DFT results

V2Ni3Si (R-3m) / r²SCAN / calculated density 7.24 g/cm^3 / ΔE vs. competing phases -7 meV/atom / atomization energy per atom 5.09 eV per atom / DOS at the Fermi level 0.85 per eV per atom
NiRhF4 (C2/m) / r2SCAN+U / calculated density 5.34 g/cm^3 / ΔE vs. competing phases 146 meV/atom